Simulation summary

TiTaAl2 (Cmmm); r2SCAN+rVV10; density of states within about 0.2 eV of the Fermi level: 0.572 states/eV per atom; mean Fermi velocity: 4.665 10⁵ m/s
Lu3GeS2 (P-3m1), constrained to the Sc3GeS2 lattice; HSE06; density of states within about 0.2 eV of the Fermi level: 0.261 states/eV per atom
Ta2B (R3m), constrained to the Zr2B lattice; PBEsol; density of states within about 0.2 eV of the Fermi level: 0.863 states/eV per atom; Drude plasma energy (mean over directions): 3.218 eV; Drude plasma energy (in the basal plane): 3.671 eV; Drude plasma energy (along c): 2.028 eV; resistivity times mean free path, ρλ (mean over directions): 13.73 10⁻¹⁶ Ω m²; resistivity times mean free path, ρλ (in the basal plane): 10.76 10⁻¹⁶ Ω m²
Y2Ag (I4/mcm); PBEsol; density of states within about 0.2 eV of the Fermi level: 1.881 states/eV per atom; elastic constant C11: 65.59 GPa; elastic constant C12: 68.67 GPa; elastic constant C13: 45.28 GPa; elastic constant C33: 63.87 GPa; elastic constant C44: -5.96 GPa
Ti2TaNbRu4 (P4/mmm); HSE06; density of states within about 0.2 eV of the Fermi level: 0.456 states/eV per atom
PbGe3C2 (P3m1), at 5 GPa; LDA (remark: doubtful); density of states within about 0.2 eV of the Fermi level: 0.140 states/eV per atom
PtAg3 (Pm-3m), +2% [111] uniaxial strain; PBEsol; density of states within about 0.2 eV of the Fermi level: 0.319 states/eV per atom; mean Fermi velocity: 8.662 10⁵ m/s; energy relative to the unstrained cell: 2.901 meV/atom; uniaxial stress, positive in tension: 3.126 GPa
MnPtNi4 (Cmmm), +0.75% [100] uniaxial strain; r2SCAN; density of states within about 0.2 eV of the Fermi level: 0.720 states/eV per atom; spin polarisation near the Fermi level: -49.86 %; largest spin moment on one atom: 3.807 μB; energy relative to the unstrained cell: 0.333 meV/atom; uniaxial stress, positive in tension: 1.231 GPa
Ta2NbGa2 (P4/mbm); r2SCAN; density of states within about 0.2 eV of the Fermi level: 0.316 states/eV per atom; shear modulus (Hill average): 113.9 GPa; Young's modulus (Hill average): 285.5 GPa; elastic constant C11: 329.9 GPa; elastic constant C12: 126.3 GPa; elastic constant C13: 133.3 GPa
SrLaGa4 (I-4m2), on the lattice of SrLaSi4; PBEsol; density of states within about 0.2 eV of the Fermi level: 0.778 states/eV per atom; Drude plasma energy (mean over directions): 4.012 eV; Drude plasma energy (in the basal plane): 3.619 eV; Drude plasma energy (along c): 4.701 eV; resistivity times mean free path, ρλ (mean over directions): 13.41 10⁻¹⁶ Ω m²; resistivity times mean free path, ρλ (in the basal plane): 15.29 10⁻¹⁶ Ω m²
MgTi5 (P-6m2), at 10 GPa; LAK; density of states within about 0.2 eV of the Fermi level: 0.737 states/eV per atom
LaNi3Cu2 (P6/mmm); MS-B86bl; density of states within about 0.2 eV of the Fermi level: 0.597 states/eV per atom
LuCoPO (P4/nmm), (001)-plane biaxial strain: +1.5%, cell clamped out of plane; r2SCAN+rVV10; density of states within about 0.2 eV of the Fermi level: 0.213 states/eV per atom; spin polarisation near the Fermi level: 31.87 %; largest spin moment on one atom: 0.575 μB; energy relative to the unstrained cell: 6.415 meV/atom; mean in-plane stress, positive in tension: 4.892 GPa
B4N2AsP (Pm), at 1.5 GPa; mTASK; density of states within about 0.2 eV of the Fermi level: 0.011 states/eV per atom
WPtCd (P4/nmm); SG4; density of states within about 0.2 eV of the Fermi level: 0.438 states/eV per atom
BaLa3Pd (Pm-3m); HSE06; density of states within about 0.2 eV of the Fermi level: 1.993 states/eV per atom
Sr2Li2SiGe (P4mm); HSE06; density of states within about 0.2 eV of the Fermi level: 0.565 states/eV per atom
Mg3CuAl3Ge2 (P-62m); HSE06; density of states within about 0.2 eV of the Fermi level: 0.266 states/eV per atom
GaAlNAs (P2221), biaxial ε∥ = +1%, (010) plane; N12-SX (remark: doubtful: the average over energy may be far from the value at the Fermi level itself, and can even change the other way); density of states within about 0.2 eV of the Fermi level: 0.062 states/eV per atom
ordered LuTe0.5S0.5 (R3m); PBEsol; density of states within about 0.2 eV of the Fermi level: 0.152 states/eV per atom; mean Fermi velocity: 3.684 10⁵ m/s
AgCuPS4 (I-4), biaxial ε∥ = -4.5%, (001) plane; PBEsol; density of states within about 0.2 eV of the Fermi level: 0.914 states/eV per atom; energy relative to the unstrained cell: 6.950 meV/atom; mean in-plane stress, positive in tension: -0.619 GPa
La3Sb2Te (P-3m1); r2SCAN; density of states within about 0.2 eV of the Fermi level: 0.368 states/eV per atom; shear modulus (Hill average): 31.47 GPa; Young's modulus (Hill average): 79.43 GPa; elastic constant C11: 96.26 GPa; elastic constant C12: 29.52 GPa; elastic constant C13: 42.16 GPa
EuAgSF (P4/nmm); PBEsol+SOC; density of states within about 0.2 eV of the Fermi level: 1.415 states/eV per atom; largest spin moment on one atom: 6.523 μB; largest orbital moment on one atom, in size: 0.324 μB
Mg3SnS4 (P4/mmm), +3.6% shear strain between [100] and [001]; r2SCAN; density of states within about 0.2 eV of the Fermi level: 0.018 states/eV per atom; energy relative to the unstrained cell: 3.046 meV/atom; shear stress: 1.379 GPa
Hg3S2Se (Immm), on the lattice of Cd3S2Se; WC; density of states within about 0.2 eV of the Fermi level: 0.438 states/eV per atom
Sn2Mo2CGe3 (Pmm2); AM05; density of states within about 0.2 eV of the Fermi level: 0.689 states/eV per atom
2H-NbSe2; vdW-DF-cx; density of states within about 0.2 eV of the Fermi level: 0.991 states/eV per atom
Zr2V3Al (R-3m); PBEsol; density of states within about 0.2 eV of the Fermi level: 1.680 states/eV per atom; shear modulus (Hill average): 42.30 GPa; Young's modulus (Hill average): 115.3 GPa; elastic constant C11: 188.9 GPa; elastic constant C12: 130.2 GPa; elastic constant C13: 98.89 GPa
Mg4IrAuIn2 (P-6m2); HSE06; density of states within about 0.2 eV of the Fermi level: 0.298 states/eV per atom
BaAgGa3 (I4mm), biaxial ε∥ = +2.4%, (001) plane; HSE06 (remark: doubtful); density of states within about 0.2 eV of the Fermi level: 0.390 states/eV per atom; energy relative to the unstrained cell: 4.688 meV/atom
CuSc2O (R3m); PBEsol; density of states within about 0.2 eV of the Fermi level: 0.795 states/eV per atom; mean Fermi velocity: 2.306 10⁵ m/s
NbMo2 (Fmmm); vdW-DF2; density of states within about 0.2 eV of the Fermi level: 0.584 states/eV per atom; mean Fermi velocity: 7.330 10⁵ m/s